DFT results

## SbO(AsO₄) in P2₁2₁2₁, No. 19, Sb-site vacancy
r²SCAN with HSE06 band edges results
number of unpaired spins in charge state +3: 2
number of unpaired spins in charge state +2: 1
number of unpaired spins in charge state +1: 0.00
number of unpaired spins in charge state 0: 1
number of unpaired spins in charge state -1: 0.00
number of unpaired spins in charge state -2: 1

## AlN, Ti dopant on an Al site
HSE results
full width at half maximum of the emission band at room temperature for hole capture at charge 0: 0.66 eV